First-principles data

Calculations on CaNbO3 (Pnma) (at 300 K) with r²SCAN yield a median mean free path (MFP) of heat-conducting phonons of 23 nm, a median group speed of heat-conducting phonon modes of 3.6 km/s and a median lifetime of the phonons responsible for heat conduction of 5.5 ps. Calculations on Cu2ZnSiTe3S (Cm) with r²SCAN (remark: signs depend on the cell's orientation) yield an electronic EO coefficient r42^el of -5.35 pm/V, an electronic EO coefficient r23^el of -5.56 pm/V, an electronic EO coefficient r13^el of 2.78 pm/V, an electronic EO coefficient r51^el of 2.47 pm/V, an electronic EO coefficient r33^el of -1.85 pm/V and an electronic EO coefficient r53^el of 1.22 pm/V. With HSE06 + SOC, we obtain for holes in Ga2SbP (I-42d) a (S²σ/τ)_max at T = 300 K of 6.7 ×10¹⁰ W/(m K² s), a (S²σ/τ)_max at T = 600 K of 25 ×10¹⁰ W/(m K² s) and a (S²σ/τ)_max at T = 900 K of 51 ×10¹⁰ W/(m K² s). Calculations on n-type conduction in Rb2SnAs2 (Ibam) with r2SCAN + SOC yield a (S²σ/τ)_max at T = 300 K of 24 ×10¹⁰ W/(m K² s), a (S²σ/τ)_max at T = 600 K of 43 ×10¹⁰ W/(m K² s) and a (S²σ/τ)_max at T = 900 K of 56 ×10¹⁰ W/(m K² s). With HSE, we obtain for CuCrO4 (C2/c) an electronic dielectric constant of 3.87, a real part of the refractive index of 1.97, a birefringence of 0.309, a below-gap reflectance of 0.106 and a high-frequency polarizability α_∞ of 10.2 Å³ per formula unit. With r2SCAN and r2SCAN+rVV10, we obtain for BaAu2SiS4 (I222) a static k value of 11. Calculations on GaAlTeO6 (P42nm) with r²SCAN yield an average LO phonon energy of 84 meV. Calculations on potassium tetrachloroplatinate (P4/mmm) with HSE yield an electronic dielectric constant of 2.67, a real part of the refractive index of 1.63, a birefringence of 0.120, a below-gap reflectance of 0.058 and a high-frequency polarizability α_∞ of 16.7 Å³ per formula unit. As measured, K2PtCl4 (P4/mmm) has a refractive index of 1.548 (at 589 nm, along c).